Simulation summary

AgRuY2 in P4/mmm, tetragonal / r²SCAN / shear modulus: 36 GPa / Young's modulus: 95 GPa
Ca4O5Zn in I4, tetragonal / r2SCAN+rVV10 / computed least direct gap: 3.98 eV
(010) MgO4Zn3 surface in Pmn2_1, orthorhombic / the study of adsorption in HSE06 (starting from r2SCAN's structures) (remark: at this coverage) / adsorption energy of H by HSE06: 0.32 eV
Co21Sn2B6 in Fm-3m / r²SCAN / largest atomic moment: 2.13 μB / magnetisation: 1.08 T / size of the spin polarisation at Fermi level: 51 % / lead of parallel spins over the best other order: 25 meV per magnetic atom [experimental value: saturation moment per atom = 0.514 μB (tau (Cr23C6 type), per Co atom, extrapolated to 0 K and infinite field)]
BeS4Zn3 in I-42m, tetragonal / r²SCAN / volume: 18 Å³ per atom
Ga7Li2 in Cm, monoclinic / r2SCAN+rVV10 / density: 4.96 g/cm³ / energy above competing phases: -29 meV/atom / cohesive energy: 2.94 eV/atom
CuVO3 in C2/c / r²SCAN / formation energy: -1.9 eV per atom
NbNi2 in Fd-3m / r²SCAN / density: 9.10 g/cm³ / cohesive energy: 5.44 eV/atom / states at Fermi level: 0.632 per eV per atom
(110) FeRu surface in Pm-3m, cubic / r²SCAN / surface energy: 2.5 J/m²
FeO6Sr2Ta in P2_1/c, monoclinic, neutral vacant O site / r2SCAN+U / change of the net moment by a vacancy: 0.00 μB
BCaO4Sc in Pnma, orthorhombic / r²SCAN / density: 3.29 g/cm³ / energy above competing phases: -12 meV/atom / cohesive energy: 6.74 eV/atom
(001) Br2GdI surface in C2/m, monoclinic / r2SCAN+rVV10 / ionization potential: 7.3 eV